With LAK on r2SCAN geometries, we obtain for an O atom (bonded to 2 In and 1 Ga; 3.08 Å from the defect) at an O vacancy (charge +2; the missing O was bonded to 1 In, 1 Ga and 2 Zn; nearest metals In at 2.4 Å, Zn at 2.4 Å, Ga at 2.6 Å, Zn at 3.0 Å and Zn at 3.2 Å) in a-InGaZnO4 (cooling rate 270 K/ps) (remark: such values missed their lab check; a learned potential made the glass) a nuclear quadrupole coupling constant C_Q of ¹⁷O of 4.48 MHz. With LDA, we obtain for wurtzite AlN with Lu on 16.7% of the cation sites ((0001) film at -3% biaxial strain, one quasi-random Al40Lu8N48 cell, single domain) (remark: not checked against measurements) an elastic tensor component C11 of 363 GPa, an elastic tensor component C12 of 175 GPa, an elastic tensor component C13 of 135 GPa, an elastic tensor component C33 of 355 GPa and an elastic tensor component C44 of 79 GPa. With r2SCAN ΔSCF on r2SCAN+rVV10 geometries, we obtain for a C atom (in CH3; bonded to 3 H, and to Si of the surface) of reacted AlMe2(OiPr) (split into C4H10AlO (on Ni and Si) and CH3 (on Si)) on clean (010) face of orthorhombic NiSi (Pnma, shortest axis b) (surface concentration Γ = 0.44 nm⁻²) (remark: not checked against measurements; the thin slab distorts; the surface is metastable, as it has a lower form; other products may be lower) a C 1s binding energy shift relative to C bonded to 3 H and Al in gas-phase dimethylaluminum isopropoxide, after adding the work function of the adsorbate-free surface of -1.23 eV, an initial-state part of the C 1s shift (relative to C bonded to 3 H and Al in gaseous AlMe2(OiPr), after adding the adsorbate-free surface's work function) of 1.23 eV and a final-state (screening) part of the C 1s shift (relative to C bonded to 3 H and Al in gaseous AlMe2(OiPr), after adding the adsorbate-free surface's work function) of -2.46 eV. Calculations on Al(C2H5)F2(ads) → AlF2(ads) + C2H5(ads) on Al3Ti(110) with Al termination with harmonic transition-state theory on rev-vdW-DF2 (remark: this method missed its lab check on barriers) yield a decadic logarithm of the forward rate coefficient in s⁻¹ at 200 °C of 7.3, a decadic logarithm of the forward rate coefficient in s⁻¹ at 300 °C of 8.2, a decadic logarithm of the forward rate coefficient in s⁻¹ at 400 °C of 8.9, a base-10 logarithm of the per-site reverse rate constant in s⁻¹ at 300 °C and unit coverages of 11.9 and a log10 of the probability of reaction per surface impingement from the gas at 300 °C of 0.0. Calculations on the reaction RhCl(PF3)2* → Rh(PF3)2* + Cl* on Rh(111) with RPBE//rev-vdW-DF2 (remark: this method puts whole depositions too far uphill) yield a surface reaction energy ΔE, each adsorbate in its own cell of -0.27 eV. Calculations on a Si DB with three O nearest neighbours near the interface of SiO2/4H-SiC, polar faces (4.6 Å into the amorphous SiO2 from interface 1, the Si face, (0001), of 4H-SiC against SiO2, total charge 0, reaction: Si-Cl + H2O → Si-OH + HCl) with RPBE + transition-state theory with a kT/h prefactor (remark: one path at one site in one model; an end point may not be fully relaxed; a higher saddle may be missing; not checked against measurements) yield a log10 of the zero-point-energy-corrected forward reaction frequency in Hz (s⁻¹) at 125 °C of -1.1 and a log10 of the zero-point-energy-corrected forward reaction frequency in Hz (s⁻¹) at 400 °C of 4.8. Calculations on the aqueous cleavage of the Al-N bond of [Al(OH)3-NH2]⁻ (a cluster model of AlN in an alkali) by OH⁻ (3 further explicit waters, etchant at 1 mol/L, hydrolysis) with DLPNO-CCSD(T)/CBS//B3LYP-D4 plus ωB97M-V/SMD solvation (remark: this method missed its lab check; continuum solvation is poor at so high a charge; includes the metal's uptake of water; the metal may hold too few waters) yield a Gibbs free energy of association of the separated reactants into the reactant complex at 25 °C of -7.4 kJ mol⁻¹, a relative Gibbs free energy of the Al–N cleavage TS at 25 °C (separated reactants = 0) of -0.3 kJ mol⁻¹ and a product-complex free energy at 25 °C, referenced to the free reactants of -24.3 kJ mol⁻¹. With rev-vdW-DF2//PBE0-D3(BJ), we obtain for the gas-phase reaction Al(CH3)3 → Al(CH2)(CH3) + CH4 (remark: not checked against measurements) a 298 K enthalpy of reaction of 240.1 kJ mol⁻¹. Calculations on the gas-phase reaction Al(C2H5)2(dmap) → Al(C2H5)2 + dmap (dmap: 1-dimethylamino-2-propoxide) with PBE0-D3(BJ) (remark: not checked against measurements) yield a 298 K enthalpy of reaction of 541.3 kJ mol⁻¹ and a ΔS_rxn (298 K, 1 bar) of 233 J/(mol K). With r2SCAN+rVV10, we obtain for the reaction Hf* + 4 F* + 2 pyridine(g) → Hf vacancy + HfF4(py)2(g) (py = pyridine) at a top Hf atom (originally bonded to 5 F and 1 O) on a-HfO2 surface, F surface density 6.7 nm⁻² (1.19 nm² surface cell) (remark: not checked against measurements; one patch of a glass that a learned potential made; the surface is metastable, as it has a lower form) an overall reaction energy per atom removed of 2.04 eV. Calculations on an O vacancy in amorphous Ga2O3 (180-atom sample no. 6) with r²SCAN (remark: a learned potential made the glass; not checked against measurements) yield a mean relative energy of all O-site configurations, each locally relaxed only, vs. the lowest-energy structure found, charge +2 of 1.95 eV and a σE over all O sites (q = +2, each only locally relaxed) of 0.92 eV. Calculations on one additional H atom incorporated in an amorphous WN matrix (averaged over structural models, excluding tunneling) with r2SCAN + harmonic transition-state theory (remark: not checked against measurements; for H in metallic glasses such barriers are mostly above the measured ones; a learned potential made the glass; may be off by several orders of magnitude) yield a log10 of the diffusion coefficient in m²/s at 25 °C of -31.9, a log10 of the diffusion coefficient in m²/s at 100 °C of -26.8 and a log10 of the diffusion coefficient in m²/s at 400 °C of -17.6.